DFT results

We ran r2SCAN+rVV10 on CaPtP(100) surface (Pmc2₁) and found that its surface energy is 1.4 J/m2.
When ZnNi₉O₁₀ (P1̄) is calculated with HSE06 (remark: without scattering by spins), the lattice thermal conductivity along a at 300 K by the Boltzmann equation in HSE06 is 20.40 W/(m K), the lattice thermal conductivity along b at 300 K by the Boltzmann equation in HSE06 is 21.31 W/(m K), the lattice thermal conductivity along c at 300 K by the Boltzmann equation in HSE06 is 18.94 W/(m K), the mean lattice thermal conductivity with one isotope of each element at 300 K by the Boltzmann equation in HSE06 is 20.61 W/(m K) and the lattice thermal conductivity in HSE06 at 300 K in the best direction is 21.33 W/(m K).